Compound & Case & Theory & Remark & ⁶⁷Zn quadrupolar coupling constant C_Q [MHz] & Asymmetry parameter of the nuclear quadrupole interaction \\
\hline
a-InGaZnO$_{4}$ at a low density of 4.75 g/cm³ & Zn atom (bonded to 5 O at 1.95 to 2.35 Å), defect-free, melt-quenched sample 6 & r2SCAN & such values missed their lab check; a learned potential made the glass & -21.5 & 0.43 \\